r2SCAN predicts that an O atom (bonded to 1 In, 1 Ga and 1 Zn; 3.59 Å from the defect) at an O vacancy (charge 0; the missing O was bonded to 3 In and 1 Zn; nearest metals Zn at 1.7 Å, In at 1.8 Å, In at 2.6 Å, In at 3.1 Å and In at 3.3 Å) in amorphous InGaZnO$_{4}$ quenched at 3 K/ps (remark: not checked against measurements; a learned potential made the glass; with the core hole its sign may differ) has a ΔE$_{B}$(O 1s, initial state) with respect to the pristine-film O average of -0.24 eV and an initial-state ΔBE(O 1s) vs. the same atom without the defect of -0.20 eV.